triclinic CaSb2F12 in P-1, triclinic, holes in the valence band | HSE06 + SOC (remark: The holes are so heavy that they may hop rather than move in bands, which the calculation assumes) | highest power factor over relaxation time (600 K): 4.2 ×10¹⁰ W/(m K² s) | highest power factor over relaxation time (900 K): 4.0 ×10¹⁰ W/(m K² s)
monoclinic La3Si3Cl2 in C2/m, monoclinic, CB electrons | r²SCAN + SOC (remark: The undoped crystal's own electrons and holes change the coefficient by 10 μV/K or more up to 10²¹ per cm³ at 300 K, up to 10²¹ at 600 K and up to 10²¹ at 900 K, and the second set's often at heavier doping and lower temperature too. Those values hang on the overlap, and on giving electrons and holes the same relaxation time. r2SCAN can close a real gap. HSE06 gives these bands no gap) | highest power factor over relaxation time (600 K): 1.6 ×10¹⁰ W/(m K² s) | highest power factor over relaxation time (900 K): 4.8 ×10¹⁰ W/(m K² s)